Simulation summary

[DFT (PBE)] monoclinic ZnZrO3 (zinc zirconium oxide) (space group C2/m, No. 12): mean distance from Zr to its 6 nearest neighbours = 2.121 Å